Simulation summary

| Crystal | Space group | System | Theory | Remark | Result |
|---|---|---|---|---|---|
| the reactant complex of the gas-phase abstraction Rh(Me-amd)(CO)2 + Br → Rh(CH3NC(CH2)NCH3)(CO)2 + HBr | - | doublet; Me-amd: N,N'-dimethylacetamidinate | ωB97X-D3(BJ) | - | S$_{rel}$ (298 K, 1 bar, separated reactants as zero) -129.9 J/(mol K); length of the additional Rh-Br bond between the two reactants 2.58 Å; Mayer bond order of the extra rhodium–bromine bond connecting the two reactant fragments 0.86; Hirshfeld fragment charge (first reactant) 0.36 e; net spin population (α − β) on the first reactant moiety 0.75 |
| Si(111) with chlorine termination | - | reaction GeH2(g) + Cl* → GeH2Cl* (insertion in a surface bond) at a surface Si atom, simulation cell of area 1.15 nm² | rev-vdW-DF2//r²SCAN+rVV10 | not checked against measurements | reactant adsorption energy (negative if bound) -0.33 eV; final-state energy referenced to the separated reactants -1.61 eV |
| alpha-quartz SiO2 | P3221 | S on O's site next to Zr on Si's site, net spin 1 μB at charge +3 and 0 μB at charge +2, in a metastable form at charge +2 | HISS | it has rearranged away from the named sites; an unsure charge correction | mass-weighted displacement ΔQ between charge states +3 and +2 10.52 amu^½ Å; max. atomic displacement, +3/+2 0.68 Å |
| reaction Ru(Me-amd)2(CO)2* → Ru(Me-amd)(CO)2* + Me-amd* on Al-terminated RuAl(100) precovered with 22.3 Ru per nm² | - | 1.61 nm² cell, Me-amd: N,N'-dimethylacetamidinate | r²SCAN+rVV10//rev-vdW-DF2 | the same calculation in rev-vdW-DF2 missed its lab check on clean surfaces' barriers; the surface itself rearranges; may include the slab's own magnetism; the layer rearranges into a higher form than its reference, and a lower one may exist; the search may have missed a lower arrangement of the layer; no saddle, as the path falls straight to the products | apparent barrier along the proposed path, referenced to the gas-phase reactant -6.74 eV |
| clean InAs(110) surface | - | N atom (in C6H14N; bonded to 2 C, and to In of the surface) of the adsorbed product of the step SiH3(NiPr2) → SiH3* + NiPr2*, θ = 0.64 nm⁻² | r²SCAN+rVV10 | the product may have lower forms | d(N–C) 1.46 Å; adsorbate–substrate bond distance d(N–In) 2.07 Å; z coordinate relative to the highest non-hydrogen atom of the slab without adsorbate 1.8 Å |
| otherwise clean AlN(11$\bar{2}$0) | - | reaction H2O(g) + Cl* → OH* + HCl(g) (exchange with a surface group; the molecule's H atom bonds to the surface group's Cl atom, and the rest of the molecule stays on the surface) at a surface Al atom, a neighbouring N is H-terminated, 1.07 nm² supercell | r²SCAN+rVV10 | - | net change over the step in the simulation cell's out-of-plane dipole (positive outwards, initial surface to final surface, any gas-phase product removed) 0.10 e Å |
| SiHCl$_3$* ⟶ SiCl$_3$* + H* on a 6.3 nm⁻² Cl-precovered, Si-terminated PtSi(011) surface (b < a < c) | - | A = 1.58 nm² | r²SCAN+rVV10//rev-vdW-DF2 | the same calculation in rev-vdW-DF2 missed its lab check on clean surfaces' barriers; the surface itself rearranges | intrinsic activation energy of the surface step, from the adsorbed reactant 1.48 eV; saddle-point energy with respect to the gaseous reactant 1.13 eV |
| zircon (ZrSiO$_4$) | - | vacancy–N defect pair ($\mathrm{V_{O}}$–$\mathrm{N_{O}}$), charge +3, atom: N with 1 O at 1.56 Å, 1 Si at 1.81 Å and 2 Zr at 2.25 to 2.38 Å, part of the defect | DFT-r2SCAN | - | ground-state partial charge on nitrogen from Bader analysis -1.11 e |
| 4H-silicon carbide | - | vacancy–As defect pair ($\mathrm{V_{Si}}$–$\mathrm{As_{Si}}$), hk configuration on the Si sublattice, M = 2 μB (q = +1) and 3 μB (q = 0), metastable geometry in the +1 charge state | HISS | the same atoms are lower as another defect; may be a broken-symmetry spin state; the spin is unsure; such values missed their lab check | vertical emission energy for radiative electron capture at charge state +1 2.19 eV; Franck-Condon photoionization energy for electron release from charge 0 2.87 eV; vertical emission energy for radiative capture of a hole by the defect in charge state 0 0.81 eV; vertical optical ionization energy, hole to the valence band, initial charge state +1 1.49 eV |
| reaction ZrCp2Cl2(g) + Si2H6(g) → ZrSi2(s) + 2 CpH(g) + H2(g) + 2 HCl(g) | - | - | optB88-vdW//rev-vdW-DF2 | this method missed its lab check, putting depositions too far uphill | E$_{elec}$(products) − E$_{elec}$(reactants) 3.38 eV; reaction free energy at 200 °C with each gas at 1 bar 1.51 eV; reaction free energy at 300 °C with each gas at 1 bar 1.13 eV; reaction free energy at 400 °C with each gas at 1 bar 0.75 eV |
| elementary step HBr* → Br* + H* on the (110) surface of tetragonal MoSi$_2$ terminated by both Mo and Si | - | - | harmonic transition-state theory on rev-vdW-DF2 | this method missed its lab check on barriers; the saddle is mainly another motion than the bond's breaking | 200 °C forward rate constant, log10(k/s⁻¹) 12.6; 300 °C forward rate constant, log10(k/s⁻¹) 12.7; 400 °C forward rate constant, log10(k/s⁻¹) 12.7; lg(k$_{rev}$/s⁻¹) at 300 °C, site-normalised, unit coverages 1.6; log10 of the reactive sticking probability at 300 °C 0.0 |
| β-Si$_3$N$_4$(0001) slab with 6.0 NH$_2$ and 6.0 NH surface sites per nm² | - | reaction N-H* + Al2Me6 → N-Al2Me5* + CH4 (first ligand exchange), simulation cell of area 1.50 nm² | HSE06-D3(BJ)//r²SCAN+rVV10 with a ωB97M-V cluster correction | not checked against measurements; a bond of the adsorbed molecule has already changed | reactant adsorption energy (negative if bound) -1.28 eV |